formula	space group	case	theory	remark	result
rhombohedral ordered Ga0.5Al0.5P	No. 160	-	r2SCAN	-	percent change of axes for 1 percent of volume (a) 0.34; percent change of axes for 1 percent of volume (c) 0.33
orthorhombic CsF2O2P	No. 62	CB electrons	HSE06 + SOC	-	Seebeck coefficient at 900 K (doping 1e+18 per cm³) -550 μV/K; Seebeck coefficient at 900 K (doping 1e+19 per cm³) -353 μV/K; Seebeck coefficient at 900 K (doping 1e+20 per cm³) -168 μV/K
tetragonal BiCa2NSr	No. 123	at 600 K	r²SCAN+rVV10	-	lattice thermal conductivity within one 100 nm grain (a) 2.0 W/(m K); lattice thermal conductivity within one 100 nm grain (b) 2.0 W/(m K); lattice thermal conductivity within one 100 nm grain (c) 1.5 W/(m K)
Mg2SeS	P-4m2	holes	HSE06 + SOC	-	Seebeck coefficient at 300 K (doping 1e+18 per cm³) 588 μV/K; Seebeck coefficient at 300 K (doping 1e+19 per cm³) 395 μV/K; Seebeck coefficient at 300 K (doping 1e+20 per cm³) 236 μV/K; Seebeck coefficient at 300 K (doping 1e+21 per cm³) 129 μV/K
monoclinic Cu3KTe2	No. 12	-	HSE06 + SOC	-	undoped Seebeck coefficient (best conducting, 900 K) 260 μV/K; undoped Seebeck coefficient (second, 900 K) -726 μV/K; undoped Seebeck coefficient (third, 900 K) -803 μV/K
BiP3O9	P21/c	-	r2SCAN	-	electronic permittivity 3.01; ionic permittivity 7.57; refractive index 1.73; birefringence 0.034; reflectance below the gap 0.072; electronic polarisability 16.4 Å³ per formula unit
tetragonal BaPtSn3	No. 107	-	r2SCAN	without LO-TO splitting	highest zone-center phonon frequency 168 cm-1
rhombohedral O16Sr2Zr7	No. 148	at 300 K	r2SCAN	-	cubic forces at classical thermal displacements percent of harmonic 13; four phonon percent of heat carrying phonons scattering 3; tunnelling percent of conductivity 12